DFT results

According to LDA, Ga2AlAs3 (P3m1) (on the lattice of Ga2AlP3) has an electron effective mass of 0.35 m0.
According to PBE+D3(BJ), Hf3ZrS7Se (Cm) (-1.2% uniaxial strain along [010]) (remark: doubtful) has an electron effective mass of 0.44 m0.
At the LDA level, PbSiF6 (R-3) (+0.5% biaxial strain in the (10-10) plane) shows an electron effective mass of 0.85 m0.
According to r²SCAN, rock-salt rubidium hydride (Fm-3m, no. 225) (+1.5% biaxial (001) strain at constant perpendicular cell length) (remark: doubtful: the differences between the cells may be largely numerical noise or rounding) has an electron effective mass of 0.48 m0.
At the PBE level, ZrSi2O6 (C222, no. 21) (ε_[100] = -2%, uniaxial) shows an electron effective mass of 0.69 m0.
At the PBE level, scandium aluminate (R-3, no. 148) shows an electron effective mass of 2.67 m0.
According to PBEsol, MgTaNbO6 (P-42_1m, no. 113) ((100) biaxial strain, ε = +1.5%) (remark: doubtful: the k-points may have missed a band edge, or a crossing of bands) has an electron effective mass of 1.32 m0.
At the PBEsol level, Cs2PdC2 (P-3m1, no. 164) shows an electron effective mass of 0.45 m0.